DFT results

Formula	System	Functional	Pd 3d5/2 binding energy (referenced to the Fermi level, calibrated to one measured line) [eV]	Pd 3d5/2 core-level shift with respect to the substrate line [eV]	Pd 3d5/2 XPS shift due to initial-state effects, measured from the substrate's own peak [eV]	Final-state contribution to the Pd 3d5/2 core-level shift relative to the substrate peak [eV]
clean Pd(111)	surface Pd atom (bonded to 9 Pd, and to O of the adsorbate; 0.1 Å above the adsorbate-free surface's top heavy atom; one of 3 alike) beside adsorbed atomic O, coverage 0.95 per nm²	r²SCAN ΔSCF on r²SCAN+rVV10 geometries	335.54	0.46	0.37	0.09